compound	case	functional	remark	result
gaseous AlMe2(SiMe3)⁻	doublet, anion of: dimethyl(trimethylsilyl)aluminium	ωB97X-D3(BJ)	-	net Hirshfeld charge on the Al atom 0.04 e; Hirshfeld partial charge on each Me ligand -0.34 e; Hirshfeld charge on the trimethylsilyl ligand -0.37 e; Hirshfeld spin population on the Al atom 0.71; Hirshfeld spin on each CH₃ ligand 0.07; Hirshfeld spin population on the trimethylsilyl ligand 0.15
bare Mo(110)	Cl atom (bonded to Mo, and to Mo of the surface; one of 2 alike) of intact adsorbed MoCl5, coverage 0.89 per nm²	r²SCAN on r²SCAN+rVV10 geometries	may be in another magnetic state; at best metastable, as a reacted form is lower	ground-state Bader charge of Cl -0.57 e; Bader charge of Cl with the core hole (hole charge included) -0.05 e; adsorbate's uptake of Bader electrons in response to core ionisation (overstates the charge transfer) 0.66
atomic N adlayer on the Ni/Si-terminated NiSi(010) surface (b < a < c)	slab cell with a surface area of 1.16 nm²	rev-vdW-DF2	not checked against measurements; the surface itself rearranges; the program warned about an electronic state	average formation energy per adsorbate at a coverage of 15.6 nm⁻², relative to gas-phase N$_2$ -0.29 eV
gaseous IrO2I2	name: diiododioxoiridium	r²SCAN-D4//ωB97X-D3(BJ)	not checked against measurements; probably a little low, as the bonds to iodine come out too short	EA_vert 2.78 eV; vertical detachment energy of the anion 4.13 eV
amorphous indium gallium zinc oxide with an atomic ratio of In:Ga:Zn = 4:2:3	O atom (neighbours Ga at 1.87 Å (which has 4 O), In at 2.13 Å (4 O), In at 2.16 Å (5 O); 2.76 Å from the defect) at an O vacancy (charge 0; the missing O was bonded to 1 In, 1 Ga and 2 Zn; nearest metals Ga at 1.7 Å, Zn at 1.9 Å, Zn at 2.0 Å, In at 2.9 Å and Ga at 3.2 Å), broadened by 1 eV, energy scale aligned to the experimental peak of ZnO	r²SCAN with half a core hole	such values missed their lab check; a learned potential made the glass	photon energy at which the O K-edge absorption cross section first reaches 0.25 Mb 530.94 eV; normalized first moment of the O K-edge XAS spectrum over 528–548 eV 538.74 eV; 1st peak energy in O K-XANES (of 3 peaks) 534.0 eV; energy of the 2nd of 3 peaks in the O K-edge XANES 536.4 eV; hν at O K-edge XAS peak 3 of 3 540.0 eV
gas-phase reaction InEt2(hmds) + NH3 → InEt(NH2)(hmds) + C2H6	hmds: bis(trimethylsilyl)amido	r²SCAN-D4//PBE0-D3(BJ)	not checked against measurements	reaction enthalpy change, ΔH$_{rxn}$ (298 K) -40.4 kJ/mol
gaseous Ir(CO)(PMe3)⁺	cation of: carbonyl(trimethylphosphine)iridium	ωB97M-V//ωB97X-D3(BJ)	-	spin multiplicity of the ground state 1
reaction Ni(iPr-dad)2(g) + 2/3 Si3H8(g) → NiSi2(s) + 4 CH3C(CH2)NH2(g) + 2 C2H4(g) + 2/3 H2(g)	iPr-dad: 1,4-diisopropyl-1,4-diazabutadiene	ωB97M(2) with measured sublimation enthalpies and rev-vdW-DF2's formation energy of the solid	the same calculation in ωB97M-V missed its lab check	ΔH$_{rxn}$(298 K) 0.14 eV
cleavage by aqueous HF of the P–O bond in the PSG cluster model PO(OH)$_2$-OPO(OH)$_2$	microsolvated by 3 extra waters, 1 mol/L etchant, associative route	PBE0-D3(BJ)/SMD//B3LYP-D4	this method missed its lab check; in ωB97M-V/SMD it lies below a neighboring minimum, so is no barrier from that side	ΔG of TS2 vs. separated reactants (H transfer, 25 °C) 26.3 kJ/mol
the gas-phase dissociation Al(vinyl)3 → Al(vinyl)2 + C2H3	-	r²SCAN-D4//ωB97X-D3(BJ)	not checked against measurements	bond strength (BDE, 0 K) 3.64 eV
α-cristobalite SiO$_2$ (101) with silanol number α$_{OH}$ = 4.9 nm⁻² (single silanols)	O atom (in C6H20Hf2N3O3; bonded to H and Hf; accepting an H bond from O) of the adsorbed product of the step Hf-O-H* + Hf(NMe2)4 → Hf-O-Hf(NMe2)3* + HNMe2 (earlier: HfCl4 binds at O-H and loses Cl as HCl, then H2O replaces the grafted group's Cl with OH, releasing HCl (three times)), adsorbate coverage of 0.61 per nm²	r²SCAN on r²SCAN+rVV10 geometries	the product may have lower forms	ground-state Bader charge of O -1.30 e; Bader charge of O with the core hole (hole charge included) -0.78 e; adsorbate's uptake of Bader electrons in response to core ionisation (overstates the charge transfer) 0.15
a-InGaZnO$_4$ cooled at a rate of 270 × 10¹² K/s	In atom (neighbours O at 2.06, 2.11, 2.20, 2.20, 2.44 and 2.45 Å; nearest metal Zn at 2.98 Å; 2.29 Å from the defect) at an O vacancy (charge +1; the missing O was bonded to 1 In, 1 Ga and 2 Zn; nearest metals Ga at 1.8 Å, Zn at 2.1 Å, In at 2.3 Å, Zn at 2.7 Å and Ga at 3.5 Å)	HSE06 on r²SCAN geometries	a learned potential made the glass; it may ionize in a larger cell; this form is never the stable one in HSE06	s-orbital spin population in the atom's PAW sphere 0.005 electrons; n$_p$↑ − n$_p$↓ within the atomic PAW sphere 0.005 electrons; local d spin magnetization in the PAW sphere 0.001 electrons